Simulation summary

DFT-r2SCAN predicts that the O-site F dopant in amorphous InGaZnO (In/Ga/Zn = 3/2/1) (at an O site originally bonded to Zn at 2.01 Å, In at 2.04 Å, In at 2.10 Å) (remark: a learned potential made the glass; not checked against measurements; one site in one model) has a Fermi level, counted upwards from the conduction band minimum, at which the ion takes two electrons and parts into a neutral O vacancy and a distant ion (charge +1) of 0.72 eV.
DFT-HSE06 gives the O-site F dopant in amorphous InGaZnO (In/Ga/Zn = 2/1/2) (at an O site originally bonded to Zn at 1.98 Å, In at 2.08 Å, In at 2.09 Å) (remark: a learned potential made the glass; not checked against measurements; one site in one model) a Fermi level, counted upwards from the conduction band minimum, at which the ion takes two electrons and parts into a neutral O vacancy and a distant ion (charge +1) of 0.61 eV.
DFT-r2SCAN predicts that chlorine incorporated in place of oxygen in an amorphous In-Ga-O network (In-to-Ga ratio of 3 to 1) (at an O site originally bonded to Ga at 1.84 Å, Ga at 1.88 Å, In at 2.18 Å) (remark: a learned potential made the glass; not checked against measurements; one site in one model) has a Fermi level, counted upwards from the conduction band minimum, at which the ion takes two electrons and parts into a neutral O vacancy and a distant ion (charge +1) of 0.93 eV.
DFT-HSE06 predicts that the O-site F dopant in amorphous InGaZnO (In/Ga/Zn = 1/4/1) (at an O site originally bonded to Ga at 1.83 Å, Ga at 1.87 Å, Ga at 1.97 Å) (remark: a learned potential made the glass; not checked against measurements; one site in one model) has a Fermi level, counted upwards from the conduction band minimum, at which the ion takes two electrons and parts into a neutral O vacancy and a distant ion (charge +1) of 0.41 eV.
HSE06 (relaxed in HSE06) gives the O-site F dopant in amorphous InGaZnO (In/Ga/Zn = 1/1/2) (at an O site originally bonded to Zn at 1.94 Å, Zn at 2.00 Å, In at 2.12 Å, Ga at 2.14 Å) (remark: a learned potential made the glass; not checked against measurements; one site in one model; includes a lasting rearrangement of the glass) a Fermi level, counted upwards from the conduction band minimum, at which the ion takes two electrons and parts into a neutral O vacancy and a distant ion (charge +1) of 0.24 eV.
DFT-HSE06 gives Cl on O's site in amorphous In-Ga-Zn oxide (In:Ga:Zn = 4:2:3) (at an O site originally bonded to Zn at 2.08 Å, In at 2.11 Å, In at 2.18 Å, In at 2.21 Å) (remark: a learned potential made the glass; not checked against measurements; one site in one model) a Fermi level, counted upwards from the conduction band minimum, at which the ion takes two electrons and parts into a neutral O vacancy and a distant ion (charge +1) of 0.52 eV.
HISS gives fluorine incorporated in place of oxygen in an amorphous In-Zn-O network (In-to-Zn ratio of 1 to 5) (at an O site originally bonded to Zn at 1.96 Å, Zn at 1.98 Å, Zn at 2.00 Å, In at 2.23 Å) (remark: a learned potential made the glass; not checked against measurements; one site in one model) a Fermi level, counted upwards from the conduction band minimum, at which the ion takes two electrons and parts into a neutral O vacancy and a distant ion (charge +1) of 0.76 eV.
DD-PBE0 predicts that the O-site Cl dopant in amorphous InGaZnO (In/Ga/Zn = 2/3/1) (at an O site originally bonded to Ga at 1.84 Å, Ga at 1.87 Å, In at 2.07 Å) (remark: a learned potential made the glass; not checked against measurements; one site in one model; includes a lasting rearrangement of the glass) has a Fermi level, counted upwards from the conduction band minimum, at which the ion takes two electrons and parts into a neutral O vacancy and a distant ion (charge +1) of -0.45 eV.
DD-PBE0 gives fluorine incorporated in place of oxygen in an amorphous In-Ga-O network (In-to-Ga ratio of 1 to 2) (at an O site originally bonded to Ga at 1.87 Å, Ga at 1.88 Å, Ga at 2.04 Å) (remark: a learned potential made the glass; not checked against measurements; one site in one model; includes a lasting rearrangement of the glass) a Fermi level, counted upwards from the conduction band minimum, at which the ion takes two electrons and parts into a neutral O vacancy and a distant ion (charge +1) of 0.26 eV.
DD-PBE0 predicts that the O-site Cl dopant in amorphous InGaZnO (In/Ga/Zn = 1/1/4) (at an O site originally bonded to Ga at 1.82 Å, Zn at 1.90 Å, Zn at 1.94 Å) (remark: a learned potential made the glass; not checked against measurements; one site in one model) has a Fermi level, counted upwards from the conduction band minimum, at which the ion takes two electrons and parts into a neutral O vacancy and a distant ion (charge +1) of 0.19 eV.
HISS gives F on O's site in amorphous In-Ga oxide (In:Ga = 1:5) (at an O site originally bonded to Ga at 1.83 Å, Ga at 1.95 Å, Ga at 1.95 Å) (remark: a learned potential made the glass; not checked against measurements; one site in one model) a Fermi level, counted upwards from the conduction band minimum, at which the ion takes two electrons and parts into a neutral O vacancy and a distant ion (charge +1) of 0.52 eV.
DD-PBE0 gives F on O's site in amorphous In-Zn oxide (In:Zn = 5:1) (at an O site originally bonded to Zn at 1.90 Å, In at 2.09 Å, In at 2.22 Å) (remark: a learned potential made the glass; not checked against measurements; one site in one model) a Fermi level, counted upwards from the conduction band minimum, at which the ion takes two electrons and parts into a neutral O vacancy and a distant ion (charge +1) of 1.54 eV.
HSE06 (relaxed in HSE06) predicts that fluorine incorporated in place of oxygen in the amorphous InGaZnO4 network (at an O site originally bonded to Zn at 1.97 Å, Ga at 2.01 Å, In at 2.11 Å, In at 2.54 Å) (remark: a learned potential made the glass; not checked against measurements; one site in one model) has a Fermi level, counted upwards from the conduction band minimum, at which the ion takes two electrons and parts into a neutral O vacancy and a distant ion (charge +1) of 0.46 eV.
HSE06 (relaxed in HSE06) predicts that the O-site Cl dopant in amorphous InGaZnO (In/Ga/Zn = 1/3/2) (at an O site originally bonded to Ga at 1.82 Å, Zn at 1.99 Å, Zn at 2.00 Å, Zn at 2.02 Å) (remark: a learned potential made the glass; not checked against measurements; one site in one model) has a Fermi level, counted upwards from the conduction band minimum, at which the ion takes two electrons and parts into a neutral O vacancy and a distant ion (charge +1) of -0.10 eV.
DFT-HSE06 predicts that the O-site F dopant in amorphous InGaZnO (In/Ga/Zn = 4/1/1) (at an O site originally bonded to Zn at 2.02 Å, In at 2.16 Å, In at 2.16 Å, In at 2.39 Å) (remark: a learned potential made the glass; not checked against measurements; one site in one model) has a Fermi level, counted upwards from the conduction band minimum, at which the ion takes two electrons and parts into a neutral O vacancy and a distant ion (charge +1) of 0.84 eV.
DD-PBE0 predicts that the O-site F dopant in amorphous InGaZnO (In/Ga/Zn = 10/1/1) (at an O site originally bonded to Ga at 1.86 Å, Ga at 1.87 Å, Zn at 1.97 Å) (remark: a learned potential made the glass; not checked against measurements; one site in one model; includes a lasting rearrangement of the glass) has a Fermi level, counted upwards from the conduction band minimum, at which the ion takes two electrons and parts into a neutral O vacancy and a distant ion (charge +1) of 1.07 eV.
HSE06 (relaxed in HSE06) gives fluorine incorporated in place of oxygen in an amorphous Ga-Zn-O network (Ga-to-Zn ratio of 1 to 2) (at an O site originally bonded to Ga at 1.87 Å, Zn at 1.99 Å, Zn at 2.20 Å, Zn at 2.21 Å) (remark: a learned potential made the glass; not checked against measurements; one site in one model) a Fermi level, counted upwards from the conduction band minimum, at which the ion takes two electrons and parts into a neutral O vacancy and a distant ion (charge +1) of 0.00 eV.
HISS predicts that F on O's site in amorphous Ga2O3 (at an O site originally bonded to Ga at 1.86 Å, Ga at 1.89 Å, Ga at 1.96 Å) (remark: a learned potential made the glass; not checked against measurements; one site in one model) has a Fermi level, counted upwards from the conduction band minimum, at which the ion takes two electrons and parts into a neutral O vacancy and a distant ion (charge +1) of -0.35 eV.
DFT-r2SCAN gives the O-site F dopant in amorphous InGaZnO (In/Ga/Zn = 3/1/2) (at an O site originally bonded to Ga at 1.95 Å, In at 2.08 Å, In at 2.19 Å, In at 2.27 Å) (remark: a learned potential made the glass; not checked against measurements; one site in one model) a Fermi level, counted upwards from the conduction band minimum, at which the ion takes two electrons and parts into a neutral O vacancy and a distant ion (charge +1) of 0.23 eV.
DFT-r2SCAN gives the O-site Cl dopant in amorphous InGaZnO (In/Ga/Zn = 5/1/6) (at an O site originally bonded to Ga at 1.82 Å, In at 2.13 Å, In at 2.19 Å) (remark: a learned potential made the glass; not checked against measurements; one site in one model) a Fermi level, counted upwards from the conduction band minimum, at which the ion takes two electrons and parts into a neutral O vacancy and a distant ion (charge +1) of 0.82 eV.
HISS predicts that chlorine incorporated in place of oxygen in an amorphous Ga-Zn-O network (Ga-to-Zn ratio of 5 to 1) (at an O site originally bonded to Ga at 1.85 Å, Ga at 1.85 Å, Ga at 1.89 Å) (remark: a learned potential made the glass; not checked against measurements; one site in one model; a lower form of another sort isn't counted) has a Fermi level, counted upwards from the conduction band minimum, at which the ion takes two electrons and parts into a neutral O vacancy and a distant ion (charge +1) of -1.04 eV.
HISS gives fluorine incorporated in place of oxygen in an amorphous In-Zn-O network (In-to-Zn ratio of 1 to 2) (at an O site originally bonded to Zn at 1.95 Å, Zn at 1.98 Å, In at 2.17 Å, In at 2.28 Å) (remark: a learned potential made the glass; not checked against measurements; one site in one model; may include the glass's own relaxation) a Fermi level, counted upwards from the conduction band minimum, at which the ion takes two electrons and parts into a neutral O vacancy and a distant ion (charge +1) of 0.60 eV.
HSE06 (relaxed in HSE06) predicts that F on O's site in amorphous In-Ga-Zn oxide (In:Ga:Zn = 3:1:1) (at an O site originally bonded to Ga at 1.83 Å, In at 2.07 Å, In at 2.20 Å) (remark: a learned potential made the glass; not checked against measurements; one site in one model) has a Fermi level, counted upwards from the conduction band minimum, at which the ion takes two electrons and parts into a neutral O vacancy and a distant ion (charge +1) of 0.47 eV.
DFT-r2SCAN predicts that fluorine incorporated in place of oxygen in an amorphous Ga-Zn-O network (Ga-to-Zn ratio of 1 to 1) (mean over sites) (remark: a learned potential made the glass; not checked against measurements) has a Fermi level, counted upwards from the conduction band minimum, at which the ion takes two electrons and parts into a neutral O vacancy and a distant ion (charge +1) of 0.31 eV.
HSE06 (relaxed in HSE06) predicts that the O-site F dopant in amorphous InGaZnO (In/Ga/Zn = 1/3/6) (at an O site originally bonded to In at 2.12 Å, Zn at 2.15 Å, In at 2.29 Å, In at 2.41 Å) (remark: a learned potential made the glass; not checked against measurements; one site in one model) has a Fermi level, counted upwards from the conduction band minimum, at which the ion takes two electrons and parts into a neutral O vacancy and a distant ion (charge +1) of 0.39 eV.
DD-PBE0 predicts that fluorine incorporated in place of oxygen in an amorphous In-Zn-O network (In-to-Zn ratio of 1 to 1) (at an O site originally bonded to Zn at 1.93 Å, In at 2.11 Å, In at 2.13 Å, In at 2.62 Å) (remark: a learned potential made the glass; not checked against measurements; one site in one model) has a Fermi level, counted upwards from the conduction band minimum, at which the ion takes two electrons and parts into a neutral O vacancy and a distant ion (charge +1) of 0.34 eV.